HF2⁻-induced splitting of the Si–N bond of the water-solvated silicon nitride cluster SiF3-NH2, associative attack at 1 molar etchant, with 3 more water molecules included explicitly by ωB97M-V/SMD//B3LYP-D4 (remark: this method missed its lab check; no saddle was found, so a constrained structure stands in for it) -> ΔE‡_el (separated reactants → TS1, Si-F bond formation) -25.2 kJ mol⁻¹
gaseous Rh(OH), name: hydroxorhodium by ωB97M-V//ωB97X-D3(BJ) -> Rh 4d character of the orbital vacated on vertical ionization 100 %, rms radius of the hole orbital for vertical ionization 1.0 Å
Br in place of one Rh atom 2.2 Å below the stepped Rh(211) surface by rev-vdW-DF2 (remark: this method missed its lab check on pure metals) -> Br_Rh defect formation energy with chemical potentials fixed by gas-phase HBr minus ½ H2 for Br and the elemental solid for Rh 2.77 eV, E_segr from a like site at 4.5 Å depth to this site (negative if exothermic) -0.40 eV
CuAu-ordered Ga0.5Al0.5As, interstitial tungsten atom, ordered phase of the alloy by HSE06 (remark: a lower state may be missing; a charge may not be stable; this method missed its lab check) -> maximum stable charge state, q_max 3 e
InGaZnO4 (amorphous), O atom (bonded to 1 In, 1 Ga and 1 Zn; 3.15 Å from the defect) at an O vacancy holding one H (charge +1; as H on metal; the missing O was bonded to 2 In and 2 Zn; nearest metals Zn at 1.9 Å, In at 2.0 Å, In at 2.4 Å, Zn at 2.5 Å and Zn at 3.8 Å) by LAK on r2SCAN geometries (remark: such values missed their lab check; a learned potential made the glass) -> C_Q(¹⁷O) 4.65 MHz
clean (001) surface of C54-TiSi2, reaction Ru(chd)(CO)3 → Ru(chd)(CO)2* + CO* (with further changes of bonds; Ru(chd)(CO)3 = tricarbonyl(1,3-cyclohexadiene)ruthenium), 1.57 nm² surface unit cell by rev-vdW-DF2//r2SCAN+rVV10 (remark: not checked against measurements; other bonds change too; the slab has a lower form) -> reaction energy to the adsorbed products, relative to the separated reactants -3.19 eV
amorphous mixed oxide of indium, gallium and zinc in the atomic proportions 1:3:2, O atom (bonded to 2 Ga and 1 Zn; 3.65 Å from the defect) at interstitial H (charge -1; as a hydroxyl; nearest metals Ga at 2.4 Å, Ga at 2.5 Å, Ga at 2.5 Å, Ga at 2.7 Å and In at 3.3 Å) by LAK on r2SCAN geometries (remark: such values missed their lab check; a learned potential made the glass; it may ionize in a larger cell; metals trap two of the electrons, and in HSE06 such forms are almost never as stable as charge +1) -> C_Q(¹⁷O) 3.62 MHz
hydroxylated monoclinic ZrO2(-111), with 4.5 bridging OH per nm², reaction MoOCl4 → MoOCl3* + Cl*, 1.33 nm² cell by r2SCAN+rVV10 (remark: this method missed its lab check on barriers; includes a rearrangement of the surface) -> ΔE‡ (from the adsorbed state) 0.92 eV
TiAl3 (I4/mmm), H trapped at a vacancy of Al, the lowest of the inequivalent Al sites, H next to 2 Ti and 2 Al by RPBE on rescaled r2SCAN geometries (remark: not checked against measurements) -> vacancy trapping energy of interstitial hydrogen neglecting zero-point energy (positive when trapping is favorable) 0.47 eV, H–vacancy binding energy (relative to interstitial H, positive for attraction, with r2SCAN ZPE correction) 0.50 eV
heavily doped Ge (Fd-3m) with B substituting for 0.781% of the host atoms (3.4×10²⁰ cm⁻³), periodic array of neutral dopants, at the undoped r2SCAN lattice, conduction band edge taken at L by r2SCAN (remark: not checked against measurements) -> spin-orbit-induced change in the band-filling energy E_v − E_F of the undoped host at equivalent rigid-band hole doping 0.088 eV
gaseous CoHCl, name: chlorohydridocobalt by binary-encounter-Bethe (BEB) theory on Hartree-Fock orbitals with an ωB97M-V threshold (remark: not checked against measurements; Hartree-Fock's electronic state may differ from DFT's) -> Maxwell-averaged electron ionisation rate coefficient ⟨σv⟩ at T_e = 2 eV 1.5e-16 m³/s, Maxwell-averaged electron ionisation rate coefficient ⟨σv⟩ at T_e = 3 eV 1.4e-15 m³/s, Maxwell-averaged electron ionisation rate coefficient ⟨σv⟩ at T_e = 5 eV 9.6e-15 m³/s, Maxwell-averaged electron ionisation rate coefficient ⟨σv⟩ at T_e = 10 eV 4.9e-14 m³/s
extra Mo atom in organosilicate low-k glass (SiCOH) with one methyl group bonded to each Si, charge q = 0, average of all cells by DD-PBE0 on r2SCAN geometries (remark: not checked against measurements; the glass is a bond-switching model; charge or spin leaves the guest in some cells; an electronic state is unsure; a lower path may be missing) -> diffusion barrier for 10 Å of travel starting at the global-minimum site 3.00 eV
gaseous RuEt, name: ethylruthenium by ωB97M-V without VV10//ωB97X-D3(BJ) (remark: not checked against measurements; a species has a lower, rearranged form) -> mean electronic polarisability at zero frequency 11.5 Å^3
organosilica glass (SiCOH) with equimolar CH3 and Si (model composition Si22C22O33H66), one triplet O2 molecule, at the migration bottleneck of one glass model, centred 2.02 Å from the nearest atom before gas insertion, tightest contact 2.43 Å from guest O to host H by r2SCAN on r2SCAN+rVV10 geometries (remark: not checked against measurements; the glass is a bond-switching model; the search can miss sites where the gas takes an electron or reacts; a lower path may be missing) -> bottleneck energy of the easiest permeation path through the glass, relative to the permeant in vacuum 0.27 eV, percolation barrier for diffusion through the glass, measured from the deepest site 0.33 eV
ZnO, interstitial copper atom, at the energy minimum of the migration path by HSE06 (remark: a rival form or path lies close; not checked against measurements) -> relaxation volume of the defect with charge +1, electron chemical potential at the VBM 16.2 Å^3, defect relaxation volume in charge state +1 at E_F = E_CBM 18.8 Å^3
Cu (Fm-3m), isolated 1.86 nm thick (111) slab, slab of 9 atomic layers, ordered H adlayer (9 atoms/nm²) on the top surface, 300 K, transport along [10-1] by r2SCAN (remark: not checked against measurements) -> ballistic conductance normalised to width 19.0 G₀/nm, ballistic conductance normalised to cross-sectional area 0.792 ×10¹⁵ S/m², per-area ballistic conductance ratio (G/A)/(G/A)_bulk 0.674, σ/σ_bulk in the constant relaxation time approximation with τ = τ_bulk 0.498, ballistic conductance normalised by that of the bare film for the same transport direction 0.668
oxygen vacancy in amorphous In–Zn–O (In:Zn = 5:1) by HISS (remark: a learned potential made the glass; not checked against measurements) -> σ_sites of the minimum single-hop vacancy hopping barrier, q = +2 0.33 eV
m-phase HfO2 (P21/c) with a tin content of 3.12% of all cations, stress-free, Hf31SnO64 SQS supercell, one configuration by r2SCAN+rVV10 -> average QTAIM atomic charge of Sn 2.61 e, average QTAIM atomic charge of Hf 2.72 e, average QTAIM atomic charge of O -1.36 e
an N dangling bond (backed by three Ga) with added H near the interface of SiO2 on the polar faces of Al0.25Ga0.75N, 1.1 Å into the Al0.25Ga0.75N from interface 2, the N face, (000-1), of Al0.25Ga0.75N against SiO2 by r2SCAN (remark: one site in one model; this method missed its lab check) -> N–H separation at charge state 0 1.027 Å, harmonic N–H stretching wavenumber in charge state 0 3336 cm^-1, anharmonic N-H stretch vibration wavenumber, q = 0 3171 cm^-1, harmonic N–²H stretching frequency, charge state 0 2437 cm^-1, anharmonically corrected N-D stretch wavenumber for charge state 0 2349 cm^-1
amorphous mixed oxide of indium, gallium and zinc in the atomic proportions 3:1:2, O atom (neighbours Ga at 1.86 Å (which has 4 O), Ga at 1.96 Å (4 O), In at 2.27 Å (5 O), In at 2.57 Å (6 O); 2.08 Å from the defect) at an O vacancy (charge 0; the missing O was bonded to 1 In, 2 Ga and 1 Zn; nearest metals In at 1.7 Å, Ga at 2.0 Å, Zn at 2.1 Å, Ga at 2.2 Å and In at 3.7 Å) by r2SCAN (remark: not checked against measurements; a learned potential made the glass; it may ionize in a larger cell; with the core hole its sign may differ) -> initial-state oxygen 1s core-electron binding energy minus its mean value in the film without defects 0.38 eV, O 1s binding energy shift in the initial-state approximation, relative to the same atom without the defect 0.70 eV
one Ga atom on free-standing graphene with a 21.8° tilt boundary of pentagons and heptagons by rev-vdW-DF2 on r2SCAN+rVV10 geometries (remark: the same calculation in r2SCAN+rVV10 missed its lab check) -> adsorption energy at the most stable site, relative to the isolated atom (positive = bound) 1.64 eV, relative energy of the permeation transition state (reference: isolated atom) 5.64 eV, energy change from an adatom on the pristine sheet to the most stable site -0.63 eV, saddle-point energy for permeation through the sheet, relative to an adatom on the pristine sheet 6.65 eV
aqueous conversion of [MnF3(H2O)3] (octahedral, quintet) to [MnF3(H2O)2] (square pyramidal, quintet), balancing H2O in the liquid state by ωB97M-V/SMD//B3LYP-D4 with no outer waters (remark: not checked against measurements) -> ΔG°(25 °C) 11.4 kJ mol⁻¹
amorphous Al2O3 with 7.2 OH per nm², reaction [C5H7O2]* + Ru(EtCp)2 → EtCp* + [C5H7O2]Ru(EtCp)* (Ru(EtCp)2 = bis(ethylcyclopentadienyl)ruthenium) at a full inhibitor layer of acetylacetone (enol) (bound by Hacac + OH* → C5H7O2* + H2O; 3.6 per nm²), less one molecule per cell,, 1.11 nm² cell by rev-vdW-DF2//r2SCAN+rVV10 (remark: not checked against measurements; from a constrained structure, not a true saddle; one patch of a glass that a learned potential made; the slab has a lower form) -> transition-state energy relative to the separated reactants 5.54 eV, ΔE‡ (from the adsorbed state) 6.19 eV
amorphous In-Ga-Zn oxide (In:Ga:Zn = 1:1:2), O atom (bonded to 4 Zn at 1.93 to 2.08 Å), defect-free, quenched sample 5 by LAK on r2SCAN geometries (remark: such values missed their lab check; a learned potential made the glass) -> C_Q(¹⁷O) 1.59 MHz
the reaction AlH(CH3)2* → AlH(CH3)* + CH3* on Al-terminated θ-CuAl2(001) precovered with 6.8 CH3 per nm², 1.46 nm² cell by rev-vdW-DF2 (remark: this method puts whole depositions too far uphill; the surface itself rearranges; the layer rearranges into a higher form than its reference, and a lower one may exist) -> energy change of the surface reaction, each species adsorbed on its own 0.19 eV
Si(100)(2×1) with 0.5 ML OH and 0.5 ML H paired on each dimer, with OH confined to one side of the row, surface Si atom (bonded to O and 3 Si; 2.6 Å below the adsorbate-free surface's top heavy atom) beside reacted H2O2 (split into 2 × OH (on Si)), coverage 0.85 × 10¹⁴ cm⁻² by r2SCAN on r2SCAN+rVV10 geometries (remark: other products may be lower) -> ground-state Bader charge of Si 0.79 e, Bader charge on core-ionised Si, counting the hole's positive charge -0.29 e
pristine Co(0001), ordered monolayer of the alkyne C14H26 (R-C≡CH → RCC* + ½ H2, R = dodecyl), coverage 3.81 molecules nm⁻², 1 per surface cell by BEEF-vdW on rev-vdW-DF2 geometries (remark: not checked against measurements; uncertain by about 0.2 μB) -> change in spin moment of the ferromagnetic slab upon adsorption -1.1 μB per molecule
amorphous SiO2 with 4.1 OH per 100 Å² of surface, reaction O-H* + HfCp(NMe2)3 → O-Hf(C5H5)(NMe2)2* + HNMe2 (HfCp(NMe2)3 = (cyclopentadienyl)tris(dimethylamido)hafnium) at a full inhibitor layer of bis(dimethylamino)dimethylsilane (bound by SiMe2(NMe2)2 + H* → SiC4H12N* + C2H7N; 2.1 per nm²), 1.45 nm² surface unit cell by r2SCAN+rVV10 (remark: an unconfirmed saddle; one patch of a glass that a learned potential made; the slab has a lower form) -> d(H–N) of the reacting pair at the TS 1.03 Å, d(Hf–O) of the reacting pair at the TS 3.12 Å, d(O–H) of the reacting pair at the TS 1.84 Å, d(Hf–N) of the reacting pair at the TS 2.27 Å
gas-phase reaction GeMe3(OEt) → GeMe3 + OEt by CCSD(T)//PBE0-D3(BJ) (remark: not checked against measurements) -> bond dissociation enthalpy (BDE) at 298 K 401.7 kJ mol⁻¹
aqueous [Ga(OH)3(H2O)2], trigonal bipyramidal, singlet by ωB97M-V/SMD//B3LYP-D4 with no outer waters -> highest occupied molecular orbital (HOMO) energy -10.585 eV, lowest unoccupied MO energy (orbital may be spatially diffuse) 0.438 eV, continuum solvation energy -165.1 kJ mol⁻¹, total dipole moment 2.86 D
hydroxylated anatase-phase TiO2 (001), terminal OH site density 4.7 per nm², reaction O-Ti(OiPr)3* + H2O → O-Ti(OH)(OiPr)2* + iPrOH (co-reactant's ligand exchange; following O-H* + Ti(OiPr)4 → O-Ti(OiPr)3* + iPrOH; the grafted Ti is bonded to one O and one OH of the surface), surface cell area 1.28 nm² by ωB97M-V//r2SCAN+rVV10 (remark: not checked against measurements) -> pre-reaction adsorption energy, negative when bound -0.57 eV, reaction energy from separated reactants to separated products, best site found -0.06 eV
gas-phase reaction Mo(iPr)F5 → MoF5 + iPr by ωB97M-V//PBE0-D3(BJ) -> bond dissociation enthalpy (BDE) at 298 K 99.4 kJ mol⁻¹, free energy change ΔG for the reaction at 298 K, 1 bar 38 kJ mol⁻¹, free energy change ΔG for the reaction at 500 K, 1 bar -3 kJ mol⁻¹, free energy change ΔG for the reaction at 700 K, 1 bar -43 kJ mol⁻¹